{"compound": "β-gallium oxide", "system": "Ga-site Ti next to Ga-site Be, charge state 0, on 4-fold and 6-fold coordinated Ga sites, C1 symmetry", "method": "PBEsol at r²SCAN's lattice", "mean distance from Be to 2 O neighbours (for the defect's Be) [Å]": 1.628}